With DFT-r2SCAN, we obtain for AlB2-type scandium diboride an interband ε2 (0.5 eV) of 0.00, an interband ε2 (0.75 eV) of 0.00, an interband ε2 (1 eV) of 0.12, an interband ε2 (1.25 eV) of 1.1, an interband ε2 (1.5 eV) of 2.6 and an interband ε2 (2 eV) of 7.4.
Calculations on orthorhombic Hf-Nb-Zn compound Hf₆NbZn₅ (Immm, no. 71) with DFT-r2SCAN yield an interband ε2 (3 eV) of 18 and an interband ε2 (5 eV) of 7.0.
Calculations on hexagonal chromium iridium carbide (Cr₂IrC) (P6₃/mmc, no. 194) with DFT-r2SCAN yield an interband ε2 (0.5 eV) of 106, an interband ε2 (0.75 eV) of 83, an interband ε2 (1 eV) of 61, an interband ε2 (1.25 eV) of 47, an interband ε2 (1.5 eV) of 43 and an interband ε2 (2 eV) of 37.
With DFT-r2SCAN, we obtain for tetragonal Zr-Pd-In compound Zr₂Pd₉In (P4/mmm, no. 123) an interband ε2 (0.5 eV) of 23, an interband ε2 (0.75 eV) of 18, an interband ε2 (1 eV) of 17, an interband ε2 (1.25 eV) of 19, an interband ε2 (1.5 eV) of 29 and an interband ε2 (2 eV) of 39.
With DFT-r2SCAN, we obtain for tetragonal NbB₂ (niobium diboride) (I4₁/amd, no. 141) an interband ε2 (0.5 eV) of 68, an interband ε2 (0.75 eV) of 58, an interband ε2 (1 eV) of 46, an interband ε2 (1.25 eV) of 38, an interband ε2 (1.5 eV) of 30 and an interband ε2 (2 eV) of 13.
Calculations on Ti3NbC2As2 (P3m1) with DFT-r2SCAN yield an interband ε2 (3 eV) of 15 and an interband ε2 (5 eV) of 11.
With DFT-r2SCAN, we obtain for orthorhombic samarium nickel silicide (SmNiSi₂) (Cmcm, no. 63) an interband ε2 (0.5 eV) of 33, an interband ε2 (0.75 eV) of 20, an interband ε2 (1 eV) of 15, an interband ε2 (1.25 eV) of 16, an interband ε2 (1.5 eV) of 18 and an interband ε2 (2 eV) of 18.
Calculations on CaAgGa3 (Cmcm) with DFT-r2SCAN yield an interband ε2 (3 eV) of 16 and an interband ε2 (5 eV) of 4.9.
With DFT-r2SCAN, we obtain for tetragonal Ca-Cu-Ag compound CaCu₄Ag₈ (I4/mmm, no. 139) an interband ε2 (0.5 eV) of 70, an interband ε2 (0.75 eV) of 49, an interband ε2 (1 eV) of 30, an interband ε2 (1.25 eV) of 18, an interband ε2 (1.5 eV) of 8.8 and an interband ε2 (2 eV) of 4.5.
Calculations on tetragonal Mg-Ga-Al compound MgGaAl₂ (P4/mmm, no. 123) with DFT-r2SCAN yield an interband ε2 (3 eV) of 8.5 and an interband ε2 (5 eV) of 1.6.
With r2SCAN+rVV10, we obtain for AgSb (Cmcm) an interband ε2 (0.5 eV) of 96, an interband ε2 (0.75 eV) of 46, an interband ε2 (1 eV) of 32, an interband ε2 (1.25 eV) of 23, an interband ε2 (1.5 eV) of 17 and an interband ε2 (2 eV) of 17.
Calculations on B2 HfCo with DFT-r2SCAN yield an interband ε2 (0.5 eV) of 17, an interband ε2 (0.75 eV) of 23, an interband ε2 (1 eV) of 21, an interband ε2 (1.25 eV) of 14, an interband ε2 (1.5 eV) of 10 and an interband ε2 (2 eV) of 13.
Calculations on SrPtAl11 (C2/m) with DFT-r2SCAN yield an interband ε2 (0.5 eV) of 146, an interband ε2 (0.75 eV) of 100, an interband ε2 (1 eV) of 73, an interband ε2 (1.25 eV) of 58, an interband ε2 (1.5 eV) of 47 and an interband ε2 (2 eV) of 29.
With DFT-r2SCAN, we obtain for tetragonal iridium zinc boride (Ir₂ZnB₂) (I4/mmm, no. 139) an interband ε2 (0.5 eV) of 33, an interband ε2 (0.75 eV) of 26, an interband ε2 (1 eV) of 18, an interband ε2 (1.25 eV) of 15, an interband ε2 (1.5 eV) of 11 and an interband ε2 (2 eV) of 10.
Calculations on tetragonal Ba-Mg-Pt compound BaMg₉Pt₂ (I4₁/amd, no. 141) with DFT-r2SCAN yield an interband ε2 (0.5 eV) of 119, an interband ε2 (0.75 eV) of 69, an interband ε2 (1 eV) of 45, an interband ε2 (1.25 eV) of 29, an interband ε2 (1.5 eV) of 22 and an interband ε2 (2 eV) of 14.
With DFT-r2SCAN, we obtain for Ca3Pd4Al4 (Immm) an interband ε2 (0.5 eV) of 79, an interband ε2 (0.75 eV) of 39, an interband ε2 (1 eV) of 35, an interband ε2 (1.25 eV) of 28, an interband ε2 (1.5 eV) of 19 and an interband ε2 (2 eV) of 13.
With DFT-r2SCAN, we obtain for Sr2MgAu4Ge3 (P-4m2) an interband ε2 (0.5 eV) of 65, an interband ε2 (0.75 eV) of 34, an interband ε2 (1 eV) of 19, an interband ε2 (1.25 eV) of 16, an interband ε2 (1.5 eV) of 14 and an interband ε2 (2 eV) of 15.
Calculations on hexagonal Ca₂Si (dicalcium silicide) (P6₃/mmc, no. 194) with DFT-r2SCAN yield an interband ε2 (0.5 eV) of 0.92, an interband ε2 (0.75 eV) of 1.9, an interband ε2 (1 eV) of 3.0, an interband ε2 (1.25 eV) of 5.4, an interband ε2 (1.5 eV) of 9.9 and an interband ε2 (2 eV) of 21.
With DFT-r2SCAN, we obtain for orthorhombic Sr-Mg-Ga compound Sr₃MgGa (Cmcm, no. 63) an interband ε2 (0.5 eV) of 80, an interband ε2 (0.75 eV) of 48, an interband ε2 (1 eV) of 27, an interband ε2 (1.25 eV) of 21, an interband ε2 (1.5 eV) of 17 and an interband ε2 (2 eV) of 7.8.
With DFT-r2SCAN, we obtain for trigonal Zr₂C (dizirconium carbide) (P3̄m1, no. 164) an interband ε2 (3 eV) of 14 and an interband ε2 (5 eV) of 9.0.
Calculations on tetragonal calcium germanide (CaGe₃) (I4/mmm, no. 139) with DFT-r2SCAN yield an interband ε2 (0.5 eV) of 174, an interband ε2 (0.75 eV) of 66, an interband ε2 (1 eV) of 44, an interband ε2 (1.25 eV) of 36, an interband ε2 (1.5 eV) of 27 and an interband ε2 (2 eV) of 18.
With DFT-r2SCAN, we obtain for Ti4MoBi (C2/m) an interband ε2 (3 eV) of 21 and an interband ε2 (5 eV) of 9.6.
Calculations on trigonal Ta₃VC₂As₂ (P3m1, no. 156) with DFT-r2SCAN yield an interband ε2 (0.5 eV) of 31, an interband ε2 (0.75 eV) of 39, an interband ε2 (1 eV) of 39, an interband ε2 (1.25 eV) of 31, an interband ε2 (1.5 eV) of 26 and an interband ε2 (2 eV) of 22.
Calculations on monoclinic V-Mo compound V₂Mo (C2/m, no. 12) with DFT-r2SCAN yield an interband ε2 (3 eV) of 22 and an interband ε2 (5 eV) of 13.